DFT results

r²SCAN run on RhPdZn2 (Fm-3m) finished: states at the Fermi level = 0.24 per eV per atom
r²SCAN run on Sc5Pd2As (I4/mcm) finished: states at the Fermi level = 0.71 per eV per atom